{"compound": "NbSi2", "space_group": "P6222", "system": "cleavage on the (0001) plane, C40 structure, cut between atomic planes 2.19 Å apart, with Nb and Si outermost on both sides", "method": "r²SCAN", "remark": "r2SCAN probably overstates the clean faces' magnetism", "traction (at a rigid opening of 1.05 Å) [GPa]": 27.0, "traction (at a rigid opening of 1.4 Å) [GPa]": 17.0, "traction (at a rigid opening of 1.9 Å) [GPa]": 7.10, "traction (at a rigid opening of 2.6 Å) [GPa]": 2.10, "traction (at a rigid opening of 3.6 Å) [GPa]": 0.54}
{"compound": "zincblende InP", "system": "complex formed by substitutional Si on the In site and a P vacancy defect, charge +1, spin 1/2, about Cs symmetry, nucleus: P with 1 Si at 2.28 Å and 3 In at 2.61 to 2.62 Å, 2.28 Å from the atom with the most spin, mean of 3 alike", "method": "HSE", "remark": "the isotropic part lacks core polarization", "isotropic ³¹P hyperfine coupling a [MHz]": 66.4, "axial ³¹P hyperfine coupling b (A∥ = a + 2b) [MHz]": 18.2}